formula & symmetry & system & method & remark & maximum zone-center phonon frequency (no LO-TO splitting) [cm-1] \\
\hline
Cu3Au-type Ni3Pt & - & +1.5% equibiaxial strain in (001), other strain components zero & DFT (PBEsol) & without LO-TO splitting & 248 \\
two-layer pseudowollastonite (CaSiO3) & C2/c & - & r2SCAN meta-GGA & without LO-TO splitting & 1172 \\